Nb4V2CN in P-3m1 by r2SCAN → N(E) within ~0.2 eV of E_F 0.597 states/eV per atom, spin polarisation of the electronic states near the Fermi level 30.87 %, largest local magnetic moment (spin contribution) 1.873 μB
TiVI6 in P-31m by rVV10 (remark: not the ground state) → N(E) within ~0.2 eV of E_F 0.531 states/eV per atom, spin polarisation of the electronic states near the Fermi level 57.74 %, G_VRH 8.26 GPa, Young's modulus E in the Hill approximation 21.05 GPa, elastic modulus C11 29.07 GPa, elastic modulus C12 8.59 GPa